First-principles data

Q: What does HSE06@PBE give for a sheet of WTe2 (+1% biaxial strain in its plane)?
A: The electron affinity is 3.29 eV.

Q: What does r2SCAN meta-GGA give for a sheet of PtSTe (remark: doubtful)?
A: The electron affinity is 3.16 eV.

Task: estimate the r2SCAN meta-GGA result for a sheet of CdBr₂ (+1.5% biaxial strain in its plane).
Answer: electron affinity 3.79 eV

Q: What does DFT (PBE) give for a sheet of HAlO2?
A: The electron affinity is 1.45 eV.

Q: What does PBE+rVV10L give for a sheet of Bi₂Te₂Se (+0.75% biaxial strain in its plane)?
A: The electron affinity is 4.70 eV.

Task: estimate the DFT (PBE) result for a sheet of MoTe₂ (+1.6% uniaxial strain in its plane, at right angles to a shortest lattice vector).
Answer: electron affinity 3.88 eV

Task: estimate the HSE06@PBE result for a sheet of Bi₂PbSe₄.
Answer: electron affinity 4.90 eV

Task: estimate the LAK result for a sheet of ordered W₀.₅Mo₀.₅S₂.
Answer: electron affinity 4.05 eV

Q: What does DFT (PBEsol) give for a sheet of GaTe (on the lattice of GaSe)?
A: The electron affinity is 3.66 eV.

Q: What does HSE06 hybrid DFT give for a sheet of B₂PN (+1.6% uniaxial strain along a shortest lattice vector)?
A: The electron affinity is 2.82 eV.

Task: estimate the HSE06 hybrid DFT result for a sheet of Bi2As2SeTe5 (on the lattice of Bi2Sb2SeTe5) (remark: doubtful).
Answer: electron affinity 4.52 eV

Q: What does DFT (PBEsol) give for a sheet of BN (+1.6% biaxial strain in its plane)?
A: The electron affinity is 1.43 eV.

Task: estimate the revPBE result for a sheet of SnPtSe4 (+0.5% biaxial strain in its plane).
Answer: electron affinity 4.47 eV

Q: What does r2SCAN meta-GGA give for a sheet of GeBrI (+0.5% biaxial strain in its plane) (remark: doubtful)?
A: The electron affinity is 4.12 eV.

Task: estimate the DFT-LDA result for a sheet of BiSnSbTe₄ (+3% uniaxial strain in its plane, at right angles to a shortest lattice vector).
Answer: electron affinity 4.87 eV

Q: What does DFT-LDA give for a sheet of SnS?
A: The electron affinity is 3.41 eV.

Task: estimate the r2SCAN meta-GGA result for a sheet of BiSbSe₃ (+4% biaxial strain in its plane) (remark: doubtful).
Answer: electron affinity 5.52 eV

Task: estimate the DFT-LDA result for a sheet of ordered CdS₀.₅Se₀.₅ (remark: doubtful).
Answer: electron affinity 4.88 eV

Q: What does HSE06@PBE give for a sheet of GeSb₂Se₄ (-0.8% biaxial strain in its plane) (remark: doubtful)?
A: The electron affinity is 4.43 eV.

Task: estimate the HSE06@PBE result for a sheet of GaSbBr₆.
Answer: electron affinity 4.25 eV

Task: estimate the DFT (PBEsol) result for a sheet of GeYSbTe4 (remark: doubtful).
Answer: electron affinity 5.29 eV

Q: What does HSE06 hybrid DFT give for a sheet of PbBi2Te4?
A: The electron affinity is 4.35 eV.

Q: What does LAK give for a sheet of SnPbO₂ (+2% biaxial strain in its plane) (remark: doubtful)?
A: The electron affinity is 3.34 eV.

Task: estimate the PW91 result for a sheet of W3S4Se2 (+1.5% biaxial strain in its plane) (remark: doubtful).
Answer: electron affinity 3.67 eV